Relaxed structures from a DFT study of the aqueous equilibrium [Cd(H3SiO4)(H2O)5]⁺ ⇌ [Cd(H3SiO4)(OH)(H2O)4] + H⁺; ligand, in any protonation state: silicate

They can include metastable forms and fragments. Learned potentials proposed many of the starting structures.

A dissolved species (1 Cd, 12 H, 9 O and 1 Si atoms, singlet), relaxed in B3LYP-D4 in a continuum of water:
23
pbc="F F F"
Cd 0.593 0.153 -0.826
O 0.087 -1.136 1.013
Si -0.142 -0.301 2.348
O 1.029 0.812 2.633
O -1.619 0.482 2.157
O -0.194 -1.167 3.757
O 2.258 -1.349 -1.619
O 0.384 0.864 -3.058
O -0.959 -1.805 -1.315
O -1.474 1.385 -0.445
O 1.867 1.556 0.272
H 1.406 1.189 1.764
H -1.893 1.094 2.857
H -0.888 -1.836 3.841
H 2.869 -0.922 -2.242
H 1.866 -2.084 -2.118
H -0.255 1.591 -3.139
H 0.031 0.156 -3.622
H -1.867 -1.497 -1.456
H -0.831 -1.807 -0.331
H -2.19 1.024 -0.989
H -1.7 1.136 0.484
H 1.622 2.462 0.034

A dissolved species (1 Cd, 8 H, 7 O and 1 Si atoms, singlet), relaxed in B3LYP-D4 in a continuum of water:
17
pbc="F F F"
Cd -1.806 0.306 0.514
O 0.107 0.949 1.229
Si 1.481 0.586 0.528
O 1.604 -1.074 0.472
O 1.469 1.188 -1.019
O 2.835 1.215 1.22
O -1.002 -1.9 0.085
O -1.217 0.963 -1.701
O -3.845 0.381 0.951
H 2.388 -1.478 0.068
H 2.207 0.99 -1.616
H 3.066 0.926 2.116
H -1.319 -2.535 0.747
H -0.029 -1.829 0.228
H -1.386 0.255 -2.344
H -0.238 1.07 -1.678
H -4.315 -0.013 0.2

A dissolved species (1 Cd, 10 H, 8 O and 1 Si atoms, singlet), relaxed in B3LYP-D4 in a continuum of water:
20
pbc="F F F"
Cd 0.116 0.137 -0.832
O 0.351 0.185 3.754
Si 0.231 -0.767 2.391
O -0.609 -0.064 1.232
O -0.448 -2.167 2.981
O 1.74 -1.213 1.917
O -0.19 2.47 -0.721
O 0.456 0.722 -3.123
O -1.783 -0.985 -1.66
O 1.991 -0.958 -0.664
H 2.719 -0.39 -0.958
H 0.592 -0.065 -3.674
H -0.8 2.711 -0.005
H -2.515 -0.956 -1.022
H -1.331 -2.089 3.369
H 0.581 1.114 3.603
H -2.138 -0.588 -2.472
H -0.575 2.857 -1.525
H 1.922 -1.126 0.92
H -0.312 1.171 -3.512

A dissolved species (1 Cd, 10 H, 8 O and 1 Si atoms, singlet), relaxed in B3LYP-D4 in a continuum of water:
20
pbc="F F F"
Cd 0.806 -0.723 0.019
O -0.829 3.252 1.155
Si -1.085 1.592 1.199
O -1.851 1.094 -0.129
O -2.007 1.414 2.585
O 0.295 0.791 1.457
O 0.056 0.558 -1.823
O 3.051 -0.4 -0.523
O 1.433 -2.905 0.303
O -1.466 -1.494 -0.05
H -0.471 3.594 0.322
H -2.873 1.845 2.571
H -0.772 0.859 -1.312
H -0.263 0.007 -2.553
H 3.308 -0.872 -1.333
H 3.239 0.536 -0.707
H 0.724 -3.529 0.077
H 2.193 -3.167 -0.243
H -1.807 -0.539 -0.116
H -1.68 -1.914 -0.897

A dissolved species with 12 outer waters (1 Cd, 36 H, 21 O and 1 Si atoms, singlet), relaxed in B3LYP-D4 in a continuum of water:
59
pbc="F F F"
Cd 0.159 -0.16 -0.733
O 0.147 -1.321 1.174
Si 0.559 -0.601 2.538
O 1.83 0.432 2.318
O -0.743 0.28 3.087
O 0.943 -1.681 3.723
O 1.358 -1.758 -2.033
O -0.396 1.151 -2.616
O -1.926 -1.214 -1.346
O -1.217 1.506 0.519
O 2.075 0.898 -0.185
H 1.993 0.653 1.324
H -0.613 1.049 3.704
H 1.437 -2.458 3.363
H 2.286 -1.401 -1.99
H 1.045 -1.585 -2.952
H 0.161 1.973 -2.618
H -0.146 0.597 -3.392
H -2.535 -0.445 -1.408
H -2.182 -1.718 -0.524
H -2.073 1.51 0.046
H -1.356 1.146 1.419
H 2.011 1.843 -0.384
O 0.181 -0.897 -4.37
H -0.639 -1.456 -4.328
H 0.502 -0.946 -5.283
O -0.36 2.465 4.624
H 0.316 2.861 4.014
H -1.126 3.057 4.58
O 0.311 3.746 0.375
H -0.241 4.534 0.492
H -0.31 2.978 0.446
O 1.038 3.413 -2.281
H 0.755 4.181 -2.8
H 0.791 3.623 -1.347
O -2.048 -2.334 -3.833
H -1.884 -3.288 -3.79
H -2.047 -2.028 -2.891
O 2.283 -3.697 2.39
H 1.962 -3.749 1.459
H 2.191 -4.598 2.736
O 1.587 3.131 2.848
H 1.183 3.428 2.003
H 1.734 2.165 2.711
O 1.399 -3.947 -0.262
H 1.889 -4.651 -0.711
H 1.368 -3.209 -0.911
O 3.72 -0.549 -1.575
H 3.157 0.109 -1.043
H 4.078 -0.043 -2.32
O -2.205 -2.486 0.991
H -2.746 -1.936 1.598
H -1.279 -2.117 1.125
O -2.964 1.323 -1.632
H -3.695 1.705 -2.139
H -2.152 1.429 -2.178
O -3.316 -0.668 2.854
H -3.836 0.037 2.44
H -2.415 -0.281 2.974

A dissolved species with 12 outer waters (1 Cd, 34 H, 20 O and 1 Si atoms, singlet), relaxed in B3LYP-D4 in a continuum of water:
56
pbc="F F F"
Cd 1.161 0.134 -1.773
O 1.402 0.614 2.476
Si 1.339 -0.725 1.494
O 0.381 -0.396 0.261
O 0.834 -2.008 2.414
O 2.86 -1.135 1.02
O 1.257 2.411 -1.211
O 1.333 1.052 -3.942
O -0.841 -0.77 -2.605
O 3.068 -0.905 -1.521
H 3.786 -0.334 -1.833
H 0.918 0.389 -4.543
H 0.922 2.612 -0.302
H -1.22 -1.444 -1.98
H -0.078 -1.945 2.804
H 2.076 0.624 3.204
H -1.469 -0.001 -2.566
H 0.65 2.857 -1.843
H 3.039 -1.045 0.007
H 0.707 1.813 -3.911
O 0.058 -1.061 -5.173
H -0.637 -0.874 -5.823
H -0.403 -1.101 -4.302
O -1.686 1.153 0.388
H -1.341 1.945 0.839
H -0.872 0.546 0.34
O -2.321 1.448 -2.227
H -3.297 1.457 -2.365
H -2.165 1.424 -1.247
O 3.363 0.554 4.354
H 3.85 -0.24 4.011
H 3.05 0.296 5.235
O -1.924 -2.541 -0.85
H -2.618 -3.089 -1.247
H -2.376 -2.034 -0.134
O 4.504 -1.636 3.16
H 4.048 -1.454 2.303
H 3.941 -2.342 3.554
O -3.046 -1.017 1.192
H -2.69 -0.116 0.977
H -4.01 -0.927 1.231
O -1.669 -1.863 3.402
H -1.757 -1.187 4.092
H -2.227 -1.54 2.652
O -0.442 3.06 -3.28
H -1.243 2.569 -2.961
H -0.756 3.884 -3.681
O 0.385 2.86 1.358
H 0.8 2.103 1.847
H 0.69 3.664 1.802
O 2.538 -3.441 4.006
H 1.878 -2.94 3.464
H 2.257 -3.312 4.924
O -5.039 1.467 -2.716
H -5.554 1.917 -2.027
H -5.41 0.571 -2.747

A dissolved species with 12 outer waters (1 Cd, 38 H, 22 O and 1 Si atoms, singlet), relaxed in B3LYP-D4 in a continuum of water:
62
pbc="F F F"
Cd 0.286 -0.222 -0.559
O -0.023 -1.5 1.289
Si -0.324 -0.738 2.655
O 0.821 0.405 2.975
O -1.81 0.014 2.466
O -0.407 -1.701 3.989
O 1.948 -1.688 -1.282
O 0.049 0.988 -2.55
O -1.662 -1.472 -1.313
O -1.519 1.376 0.121
O 1.725 1.091 0.61
H 1.274 0.682 2.104
H -2.106 0.687 3.134
H -1.06 -2.429 3.869
H 2.505 -1.36 -2.027
H 1.661 -2.619 -1.474
H 0.446 1.888 -2.432
H 0.485 0.579 -3.345
H -2.181 -0.801 -1.804
H -2.201 -1.653 -0.509
H -2.202 1.276 -0.572
H -1.843 0.942 0.944
H 1.395 2.001 0.633
O 3.344 1.761 -1.436
H 2.747 2.441 -1.807
H 2.822 1.439 -0.645
O -3.264 -1.821 1.032
H -4.203 -1.624 0.9
H -2.906 -1.064 1.553
O 1.265 -0.212 -4.637
H 1.373 0.355 -5.415
H 2.16 -0.262 -4.22
O 1.091 -4.237 -1.483
H 0.481 -4.203 -0.7
H 0.514 -4.41 -2.243
O -0.017 3.047 3.292
H -0.038 3.329 2.353
H 0.324 2.124 3.255
O 3.582 -0.927 0.919
H 3.125 -1.397 0.192
H 3.06 -0.097 0.969
O -0.562 -3.961 0.68
H -0.369 -2.993 0.918
H -1.416 -3.933 0.221
O -2.66 0.891 -2.385
H -1.724 1.054 -2.656
H -3.223 1.218 -3.103
O -0.162 3.67 0.474
H -0.764 2.894 0.332
H -0.733 4.453 0.449
O 3.476 -0.335 -3.086
H 4.397 -0.554 -3.291
H 3.495 0.477 -2.5
O -2.468 2.091 4.044
H -2.454 1.957 5.004
H -1.619 2.557 3.833
O 1.109 3.432 -1.988
H 0.895 4.188 -2.555
H 0.688 3.621 -1.113
O -2.24 -3.627 3.047
H -1.6 -4.022 2.421
H -2.785 -3.068 2.454
